Calculated properties

B solute at the bcc Mo Σ5 (001) twist grain boundary, one solute atom per 0.99 nm² / DFT (PBEsol) (remark: the same calculation in r2SCAN missed its lab check) / E_seg at the most stable segregation site, relative to an interstitial site in bulk Mo (negative if bound): -3.36 eV